Calculated properties

## V5Mo2 [C2/m], (100) surface, 4.5 Å film
DFT-LDA results
density of states within about 0.2 eV of the Fermi level: 1.357 states/eV per atom

## (010) orthorhombic PtPd₅GeSi₂ surface [Amm2, No. 38], 11.2 Å slab
DFT (r2SCAN) results
density of states within about 0.2 eV of the Fermi level: 0.253 states/eV per atom

## Ca₂Ni₂Ge, thin film exposing the (100) face, ca. 9 Å thick, in the ordered crystal's own setting, outermost Ca sites occupied by Ba
hybrid DFT (HSE06) results
density of states within about 0.2 eV of the Fermi level: 0.510 states/eV per atom

## tetragonal Mn₃Co [I4/mmm, No. 139]
DFT (PBEsol) results
remark: doubtful
density of states within about 0.2 eV of the Fermi level: 0.990 states/eV per atom
spin polarisation near the Fermi level: 17.24 %
shear modulus (Hill average): 152.8 GPa
Young's modulus (Hill average): 374.5 GPa
elastic constant C11: 343.6 GPa
elastic constant C12: 176.7 GPa

## (101) tetragonal ordered Ta₀.₈Nb₀.₂W surface [P4/mmm, No. 123], 9.4 Å slab
SG4 results
density of states within about 0.2 eV of the Fermi level: 0.831 states/eV per atom

## Hf5TaC6 [C2/m], (010) surface, 4.9 Å film
DFT (r2SCAN) results
density of states within about 0.2 eV of the Fermi level: 0.410 states/eV per atom

## (001) monoclinic K₂NbCl₂Br₄ surface [C2/m, No. 12], 11.8 Å slab
DFT (PBEsol) results
density of states within about 0.2 eV of the Fermi level: 1.035 states/eV per atom

## MgPt2Al [I4/mmm], (100) surface, 6.1 Å film
r2SCAN+rVV10 results
density of states within about 0.2 eV of the Fermi level: 0.392 states/eV per atom

## CrIr5 [Cmmm]
HSE12 results
density of states within about 0.2 eV of the Fermi level: 0.471 states/eV per atom
spin polarisation near the Fermi level: 32.12 %
largest spin moment on one atom: 2.963 μB

## (110) tetragonal TaCo₄Al₅ surface [P4/mmm, No. 123], 6.0 Å slab
vdW-DF-cx results
density of states within about 0.2 eV of the Fermi level: 0.901 states/eV per atom

## (101̄0) hexagonal Zr₂NiP₂ surface [P6₃/mmc, No. 194], 9.7 Å slab
r2SCAN+SOC results
density of states within about 0.2 eV of the Fermi level: 0.392 states/eV per atom

## (101̄0) hexagonal Mg₃Y₃CuZn₂ surface [P6̄2m, No. 189], 12.8 Å slab
r2SCAN+SOC results
density of states within about 0.2 eV of the Fermi level: 0.937 states/eV per atom

## tetragonal MgZr₂Sn [I4/mmm, No. 139]
DFT-LDA results
density of states within about 0.2 eV of the Fermi level: 0.629 states/eV per atom
mean Fermi velocity: 4.128 10⁵ m/s

## (110) tetragonal FeNi₅ surface [P4/mmm, No. 123], 5.2 Å slab
SOGGA results
density of states within about 0.2 eV of the Fermi level: 1.520 states/eV per atom
spin polarisation near the Fermi level: -67.34 %
largest spin moment on one atom: 3.048 μB

## (010) orthorhombic VCr₅ surface [Cmmm, No. 65], 18.0 Å slab
vdW-DF3-opt1 results
density of states within about 0.2 eV of the Fermi level: 0.726 states/eV per atom

## (100) orthorhombic Ti₃Ta surface [Imm2, No. 44], 4.2 Å slab
hybrid DFT (HSE06) results
density of states within about 0.2 eV of the Fermi level: 0.442 states/eV per atom

## (001) orthorhombic Ta₅Ru₆Cu surface [Immm, No. 71], 6.6 Å slab
DFT (PBEsol) results
density of states within about 0.2 eV of the Fermi level: 0.911 states/eV per atom

## (111) cubic Sc₆Si₂C surface [Fm3̄m, No. 225], 15.0 Å slab
DFT (PBEsol) results
density of states within about 0.2 eV of the Fermi level: 1.080 states/eV per atom

## Mg5Pd [P4/mmm], (110) surface, 9.1 Å film
DFT (PBEsol) results
remark: doubtful
density of states within about 0.2 eV of the Fermi level: 0.424 states/eV per atom

## Co3AuSn2, (10-10) film, about 11 Å thick (on the ordered crystal's own axes)
vdW-DF-cx results
density of states within about 0.2 eV of the Fermi level: 0.946 states/eV per atom
spin polarisation near the Fermi level: -37.93 %
largest spin moment on one atom: 1.340 μB

## (100) orthorhombic Ca₂Pd₂Cu surface [Immm, No. 71], 8.5 Å slab
HISS results
density of states within about 0.2 eV of the Fermi level: 0.243 states/eV per atom

## ScNiSi3 [Cmmm], (100) surface, 5.7 Å film
hybrid DFT (HSE06) results
density of states within about 0.2 eV of the Fermi level: 0.318 states/eV per atom

## TiBi₂, thin film exposing the (101) face, ~9 Å thick, outermost Bi replaced by Pb
DFT (PBEsol) results
density of states within about 0.2 eV of the Fermi level: 0.856 states/eV per atom

## orthorhombic Hf₂Zr₂CN [Cmmm, No. 65]
DFT (r2SCAN) results
density of states within about 0.2 eV of the Fermi level: 0.479 states/eV per atom

## (101) tetragonal Ag₃Cu₂ surface [P4/nmm, No. 129], 5.6 Å slab
DFT (PBEsol) results
density of states within about 0.2 eV of the Fermi level: 0.287 states/eV per atom

## In2GeSTe2 [I4mm], (110) surface, 11.8 Å film
DFT (PBEsol) results
remark: doubtful
density of states within about 0.2 eV of the Fermi level: 0.379 states/eV per atom

## Ni6SnTeSe [I4mm], (100) surface, 3.7 Å film
DFT (PBEsol) results
density of states within about 0.2 eV of the Fermi level: 1.154 states/eV per atom

## (001) orthorhombic MnCo₂ surface [Cmcm, No. 63], 3.9 Å slab
hybrid DFT (HSE06) results
density of states within about 0.2 eV of the Fermi level: 0.261 states/eV per atom
spin polarisation near the Fermi level: -17.70 %
largest spin moment on one atom: 3.740 μB

## YIrSi3 [I4mm]
BLYP results
density of states within about 0.2 eV of the Fermi level: 0.286 states/eV per atom

## (100) orthorhombic V₄Pd surface [Fmmm, No. 69], 7.7 Å slab
WC results
density of states within about 0.2 eV of the Fermi level: 1.276 states/eV per atom

## tetragonal cobalt monotelluride [P4/nmm, No. 129], 2D form, layer count 2
r2SCAN+rVV10 results
density of states within about 0.2 eV of the Fermi level: 0.937 states/eV per atom

## (101̄0) hexagonal Ni₅Al surface [P6̄2m, No. 189], 3.7 Å slab
HISS results
density of states within about 0.2 eV of the Fermi level: 0.217 states/eV per atom
spin polarisation near the Fermi level: -0.12 %
largest spin moment on one atom: 0.889 μB